{"compound": "gaseous Mo(CO)5(PMe3)", "method": "PBE0-D3(BJ)", "shortest centre–ligand Mo–C bond length [angstrom]": 2.009, "maximum Mo-C distance between the central atom and its ligands [angstrom]": 2.036, "Mo-P bond length (central atom to ligand) [angstrom]": 2.499, "partial charge on the central Mo from IAO population analysis [e]": 0.14, "atoms-in-molecules (AIM) charge of the central Mo atom [e]": 1.24}
{"compound": "vertical stack of GaSe-type monolayer AlS (top) and polar monolayer α-In2Se3 (bottom)", "system": "2×2 on √3×√3 cells, rotated by 30°, the polar layer strained to fit, the polar layer's dipole away from GaSe-type AlS, which lies on its sixfold side", "method": "rev-vdW-DF2 with spin-orbit coupling", "remark": "not checked against measurements", "valence band maximum relative to the vacuum above (at 0.50 of the way from M to K in the supercell's folded zone) [eV]": -6.241, "share of the VBM partial charge density in layer 1 from the bottom [%]": 28, "share of the VBM partial charge density in layer 2 from the bottom [%]": 72, "lowest conduction band energy (at Γ of the folded supercell zone) minus the top vacuum energy [eV]": -5.655, "layer 1 contribution to the CBM (layers counted from the bottom) [%]": 95, "layer 2 contribution to the CBM (layers counted from the bottom) [%]": 5}
{"compound": "bare m-HfO2(-111) surface", "system": "surface Hf atom (bonded to 6 O, and to F of the adsorbate; 0.9 Å below the adsorbate-free surface's top heavy atom; one of 2 alike) beside intact adsorbed octafluorocyclobutane, coverage 0.76 × 10¹⁴ cm⁻²", "method": "r2SCAN on r2SCAN+rVV10 geometries", "ground-state Bader charge of Hf [e]": 2.63, "Bader atomic charge q(Hf) in the core-hole final state, hole charge counted [e]": 2.77, "initial-state ΔBE(Hf 4f7/2) range across like atoms (max − min) [eV]": 0.25}
{"compound": "Σ43 (335)[1-10] symmetric tilt grain boundary in fcc Ir", "method": "DFT (r2SCAN)", "remark": "not checked against measurements; may depend on the cell's size", "work of separation, W_sep [J m⁻²]": 4.39}
{"compound": "ScF3(100), fivefold site", "system": "reaction Sc* + 3 F* + 3 Al(CH3)3(g) → Sc vacancy + Sc(CH3)3(g) + 3 AlF(CH3)2(g) at a top Sc atom (originally bonded to 5 F), 1.62 nm² surface cell", "method": "ωB97M-V//r2SCAN+rVV10", "remark": "r2SCAN+rVV10 missed its lab check on which materials etch; the vacancy's form may be peculiar to r2SCAN+rVV10", "overall reaction energy per atom removed [eV]": 7.03}
{"compound": "Ru(0001), with a quarter layer of O in hcp hollows (2×2), after adsorbing 7.9 F per nm²", "system": "removal of one surface atom as RuF(g), 1.01 nm² cell", "method": "r2SCAN+rVV10", "remark": "not checked against measurements; an upper bound", "energy of removal at the most favourable site found, using surface ligands where any are needed [eV]": 6.97}
{"compound": "wet-etch step in which aqueous H2O2 breaks the Hf-O bond of the HfO2 cluster model Hf(OH)2F-OHf(OH)3 while keeping its own O-O bond", "system": "plus 3 explicit H2O, etchant conc. 1 M, route beginning with attachment of the incoming group to the metal", "method": "ωB97M-V/C-PCM//B3LYP-D4", "remark": "this method missed its lab check; the metal has fewer neighbors than in many solids, so may react far more easily than its film; the metal may hold too few waters; ωB97M-V's barriers on metals are below measured ones; forms with a further bridge, which can be much lower, were left out", "largest free energy barrier at 25 °C measured from the reactants or any preceding minimum [kJ/mol]": 71.2, "base-10 logarithm of the per-bond Eyring rate in s⁻¹ at 25 °C and an etchant concentration of 1 mol L⁻¹": 0.3}
{"compound": "hexagonal lanthanum(III) oxide", "system": "oxygen divacancy, charge +1, spin 1/2, on the O site with 6 La at a mean 2.73 Å and the O site with 4 La at a mean 2.39 Å, about Cs symmetry, nucleus: La with 6 O at 2.35 to 2.71 Å, with the most spin", "method": "hybrid DFT (HSE06)", "remark": "hardly checked against measurements for such a metal; the orbital term is left out, and may be large; the isotropic part lacks core polarization", "¹³⁹La isotropic hyperfine coupling constant [MHz]": 218, "axial component T of the ¹³⁹La A-tensor (A∥ = a_iso + 2T) [MHz]": 23.9}
{"compound": "SiBrCH3/TiSi(210) (Si termination, lattice parameters b < c < a)", "method": "rev-vdW-DF2", "remark": "this method missed its lab check", "energy of formation from CH4(g), SiH4(g), HBr(g) and H2(g) [eV]": -1.56}
{"compound": "NiSi2 (nickel disilicide)", "space_group": "No. 225", "system": "(211) facet", "lab value": "NiSi2 (Fm-3m): work function = 5.03 eV", "method": "RPBE//rev-vdW-DF2", "remark": "not checked against measurements", "vacuum work function [eV]": 4.73}
{"compound": "Ti(CH3NCH2)(N(CH3)2) adsorbed on Al-terminated γ-TiAl(110)", "method": "rev-vdW-DF2", "remark": "this method missed its lab check", "E_f (vs. Ti(s), CH4(g), NH3(g), H2(g)) [eV]": 1.38}
{"compound": "corundum (aluminium oxide)", "system": "substitutional magnesium impurity at the aluminum site, charge 0, spin 1/2, about C1 symmetry, nucleus: Mg with 6 O at 1.90 to 2.34 Å, part of the defect, 2.34 Å from the atom with the most spin", "method": "DD-PBE0 on HSE06 geometries", "C_Q(²⁵Mg) [MHz]": 8.99, "site spin magnetisation (Voronoi-cell integration) [electrons]": 0.004}
{"compound": "Si40C44H60 model of a-SiC:H at 42 at% H", "system": "reaction Si-Si + HF → Si-F + H-Si of one molecule with one Si-Si bond, for cleavage of one 2.4 Å bond chosen for its low TS energy, with attack on Si bound to 3 C and 1 Si, the leaving-group Si joined to 3 C and 1 Si at 96°, 101° and 118° to the cleaved bond", "method": "transition-state theory on r2SCAN+rVV10", "remark": "not checked against measurements; the glass is a bond-switching model; other bonds change too; no tunnelling or back reaction", "base-10 logarithm of the ZPE-inclusive rate prefactor in s⁻¹ at 25 °C": 13.6, "log10 of the rate constant in s⁻¹ from the pre-reaction complex at 400 °C": 4.5, "log₁₀ of the pseudo-first-order rate constant per bond in s⁻¹, in equilibrium with gas at 1 bar and 400 °C": 1.3, "base-10 logarithm of the ZPE-inclusive rate prefactor in s⁻¹ at 400 °C": 12.6, "log10 of the rate constant in s⁻¹ from the pre-reaction complex at 900 °C": 7.6, "log₁₀ of the pseudo-first-order rate constant per bond in s⁻¹, in equilibrium with gas at 1 bar and 900 °C": 3.4}
{"compound": "a free-standing (111) film of 3 cation layers cut from polar orthorhombic (Pca21) Hf0.5Zr0.5O2", "system": "polar axis c, Hf and Zr in alternate planes, in-plane lattice relaxed, with areas as cut, bare", "method": "r2SCAN+rVV10", "remark": "not checked against measurements", "average bond length d_avg of O coordinated to 2 metal atoms at the surface with positive polarization charge [angstrom]": 2.02, "average net atomic charge (Bader) of oxygen with 2 cation neighbors at the polarization's positive face [e]": -1.28, "average bond length d_avg of O coordinated to 3 metal atoms at the surface with positive polarization charge [angstrom]": 2.15, "average net atomic charge (Bader) of oxygen with 3 cation neighbors at the polarization's positive face [e]": -1.34, "average bond length d_avg of O coordinated to 4 metal atoms at the surface with positive polarization charge [angstrom]": 2.17, "average net atomic charge (Bader) of oxygen with 4 cation neighbors at the polarization's positive face [e]": -1.34}
{"compound": "Si(110) slab with H atoms on the remaining surface sites", "system": "band of the antisymmetric Ge-H stretch of GeH3 bonded to Ge (one mode per cell) at the reacting site before the step GeH3* → GeH* + H2(g) (at two bonded surface atoms (Ge-GeH3 and Ge-H)), cell area 1.3 nm²", "method": "DFT (PBEsol)", "mean length of the bonds involved in the stretch [angstrom]": 1.539}
{"compound": "bare Al(111) surface", "system": "Hf atom (in Cl3Hf; bonded to 3 Cl, and to 3 Al of the surface) of the adsorbed product of the step HfCl4 → HfCl3* + Cl*, coverage 0.91 × 10¹⁴ cm⁻²", "method": "PBEsol ΔSCF on r2SCAN+rVV10 geometries", "remark": "not checked against measurements; the product may have lower forms; less sure for a transition metal in a compound", "Hf 4f7/2 chemical shift from hafnium bonded to 4 Cl in the free HfCl4 molecule, vacuum-referenced by adding the adsorbate-free surface's work function [eV]": -4.10}